Simulation summary

We ran RPBE on Pd diffusion along the Σ9 (221)[1-10] symmetric tilt grain boundary in fcc Au (remark: the same calculation in r2SCAN missed its lab check) and found that its E_segr vs the solute in its ground-state site in bulk Au (<0 = bound) is 0.03 eV.